{"compound": "gaseous AlMe2(hfac)", "system": "name: (hexafluoroacetylacetonato)dimethylaluminium", "method": "G0W0@ωB97X-D3(BJ)//ωB97X-D3(BJ)", "remark": "not checked against measurements", "binding energy of occupied level 26, counted from the highest, with levels of like energy grouped [eV]": 33.7, "binding energy of occupied level 27, counted from the highest, with levels of like energy grouped [eV]": 38.8}